tetragonal MgPt₉In₂ in P4/mmm; r2SCAN; λ_dip (reflectance) 740 nm; reflectivity at the dip wavelength 56 %
fluorite-type NbH2 in Fm-3m; r2SCAN; λ_dip (reflectance) 560 nm; reflectivity at the dip wavelength 44 %
orthorhombic Mg₈IrAg₂ in Immm; r2SCAN; λ_dip (reflectance) 580 nm; reflectivity at the dip wavelength 55 %
tetragonal Hf₂IrN₂ in I4/mmm; r2SCAN; λ_dip (reflectance) 430 nm; reflectivity at the dip wavelength 29 %